DFT results

Task: estimate the RPBE on r²SCAN+rVV10 geometries result for one K atom on freestanding graphene with a single C vacancy surrounded by 3 substitutional N atoms in place of its rim atoms (remark: the same calculation in r2SCAN+rVV10 missed its lab check).
Answer: binding energy (at its deepest site, against the free atom, positive if bound) 2.78 eV, energy relative to the free atom (at the transition state for passing through) 5.11 eV, energy relative to an adatom on the pristine sheet (at its deepest site) -1.90 eV and energy relative to an adatom on the pristine sheet (at the transition state for passing through) 5.99 eV

Task: estimate the DFT (r2SCAN) result for N on Si's site near the interface of SiO2 on Si(001) (2.8 Å into the Si from interface 1) (remark: one site in one model; includes a wider rearrangement of the stack; the same calculation in HSE06 missed its lab check).
Answer: transition level above valence band of Si (0/-1) 0.33 eV

Q: What does r²SCAN+rVV10 give for Zr_Hf at the 180° domain wall on (010) in polar orthorhombic HfO₂ (space group Pca2_1) (with the tetragonal pattern reversed and the polar layers in register, which is locally Pbca, at -2% biaxial strain across the polar axis, charge 0, defect at (0, 0, 0) of the non-polar parent's cell, one defect per 52 Å² of wall, wall moving with oxygen crossing the cation plane) (remark: not checked against measurements)?
A: The barrier for the wall to step through the defect (easier direction) is 0.738 eV, the barrier for the wall to step through the defect (harder direction) is 0.748 eV, the highest overall climb for the wall to pass the defect (easier direction) is 0.749 eV, the highest overall climb for the wall to pass the defect (harder direction) is 0.750 eV and the barrier for the same area of wall without the defect is 0.739 eV.

Task: estimate the DFT (r2SCAN) result for an O atom (bonded to 2 In and 1 Zn; 2.49 Å from the defect) at an O vacancy holding one H (charge +1; as H on metal; the missing O was bonded to 3 In; nearest metals In at 2.1 Å, In at 2.3 Å, In at 2.6 Å, In at 2.9 Å and In at 3.3 Å) in amorphous In-Ga-Zn oxide (In:Ga:Zn = 5:1:6) (remark: not checked against measurements; a learned potential made the glass; without the cell's charged background, about 0.2 eV higher per unit of positive charge; with the core hole its sign may differ).
Answer: initial-state O 1s binding-energy shift (relative to its element's mean in the defect-free film) -0.27 eV and initial-state O 1s binding-energy shift (relative to the same atom without the defect) 0.20 eV

Q: What does harmonic transition-state theory on r²SCAN+rVV10//rev-vdW-DF2 give for the reaction Co(tmeda)Cl2* + AlI2* → Co(tmeda)Cl* + AlClI2* on Al/Co-terminated CoAl(110) (tmeda: tetramethylethylenediamine) (remark: the same calculation in rev-vdW-DF2 missed its lab check on barriers; an adsorbate has partly split; the energy of spin polarization is rev-vdW-DF2's; may be too high, as its change with spin is borrowed; the barrier may be far too high, as the path may not begin at the reactant's lowest pose; the slab's lower magnetic state isn't used; further bonds break past the saddle)?
A: The log10 of the backward rate constant in s⁻¹ (300 °C, per site at unit coverages) is -6.9.

Q: What does harmonic transition-state theory on optB88-vdW//rev-vdW-DF2 give for Al(N(CH₃)₂)* + H* → Al* + HN(CH₃)₂* on Al/Ir-terminated IrAl(110) (remark: the same calculation in rev-vdW-DF2 missed its lab check on barriers; the saddle has no imaginary mode on a rigid slab; the saddle is only one stage's, and another may be higher; DFT didn't follow the whole path)?
A: The log10 of the forward rate constant in s⁻¹ (200 °C, per site at unit coverages) is -3.1, the log10 of the forward rate constant in s⁻¹ (300 °C, per site at unit coverages) is -0.5, the log10 of the forward rate constant in s⁻¹ (400 °C, per site at unit coverages) is 1.2 and the log10 of the backward rate constant in s⁻¹ (300 °C, per site at unit coverages) is 8.9.

Task: estimate the RPBE result for substitutional Si (Ni site) at the (101) twin boundary of NiSi in the MnP structure (solute concentration per unit boundary area: 0.99 nm⁻²) (remark: not checked against measurements; a lower structure may exist).
Answer: segregation energy from the same sort of site in bulk NiSi (negative if bound) (most stable site) -1.59 eV

Q: What does r²SCAN with spin–orbit coupling + Boltzmann transport with a constant relaxation time give for Rb2Hg7 (P-3m1) (r2SCAN structure) (remark: the same calculation in r2SCAN missed its lab check on Hall coefficients for a constant mean free path)?
A: The ordinary weak-field Hall coefficient at 295 K (negative if electron-like) (field along a) is -2.82 ×10⁻¹⁰ m³/C, the ordinary weak-field Hall coefficient at 295 K (negative if electron-like) (field along c) is 5.94 ×10⁻¹⁰ m³/C and the ordinary weak-field Hall coefficient at 295 K (negative if electron-like) (averaged over directions) is 0.103 ×10⁻¹⁰ m³/C.

Task: estimate the r²SCAN+rVV10 result for pseudomorphic Fe on clean TiN(100) (1 ML film).
Answer: work function 4.09 eV, shortest distance from the first layer to substrate N 1.95 Å, Bader charge per atom of the first layer 0.06 e, magnitude of the top layer's Hirshfeld spin moment per atom 3.32 μB and top layer's d-band centre relative to the Fermi level -1.48 eV

Task: estimate the transition-state theory on rev-vdW-DF2//r²SCAN+rVV10 result for the etch step (*CH2)2(*O)SiF + HF(g) + H2O(g) → (*CH2)(*O)SiF2 + *CH3 + H2O(g) (HF breaking the Si-C back bond, with H2O as the proton's relay; CH2 in place of two of the site's O neighbours) on α-cristobalite SiO2(101) with 4.9 single silanols per nm² (1.63 nm² cell) (remark: r2SCAN+rVV10 missed its lab check on barriers).
Answer: log10 of the rate constant of crossing the barrier in s⁻¹ (from the adsorbed state, 25 °C) -23.4, log10 of the rate constant of crossing the barrier in s⁻¹ (from the adsorbed state, 250 °C) -8.3 and log10 of the rate constant of crossing the barrier in s⁻¹ (from the adsorbed state, 600 °C) -0.2

Q: What does DFT (LDA) give for rutile TiO₂ codoped with 1 Dy_Ti and 1 F_O per 8 f.u. (most stable arrangement identified, unstressed, Cm (No. 8), ideal rutile frame with a ≤ b, mechanically clamped monodomain at 0 K) (remark: the same calculation in r2SCAN+rVV10 missed its lab check; a very soft mode makes the permittivity uncertain along one axis; the cell is polar, so this may be a frozen ferroelectric's response; its symmetry isn't settled; undoped rutile TiO2 comes out much too soft)?
A: The lowest principal static permittivity is 37.3, the middle principal static permittivity is 63.1 and the lower bound on the highest principal static permittivity is 110.

Q: What does DFT (r2SCAN) give for boron trapped by the tantalum vacancy in hexagonal NTa (P6̄m2, no. 187) (B adjacent to 2 N)?
A: The vibrational energy ħω of B in the fixed host (lowest of three modes) is 44 meV, the vibrational energy ħω of B in the fixed host (middle of three modes) is 92 meV and the vibrational energy ħω of B in the fixed host (highest of three modes) is 113 meV.